DFT results

| crystal | system | functional | remark | ionization energy (IE) from the bulk VBM to the mean vacuum level of the two faces [eV] |
|---|---|---|---|---|
| a free-standing (100) film of 8 cation layers cut from tetragonal (P42/nmc) HfO2 | indexed on a 3.6 × 3.6 × 5.2 Å cell, with 3 HF taken up on each face per 37 Å² cell | r2SCAN+rVV10 | the same calculation in HSE06 missed its lab check; it may have no barrier to the lower form; sensitive to the arrangement of H; only metastable; the k-mesh can miss a band edge | 7.82 |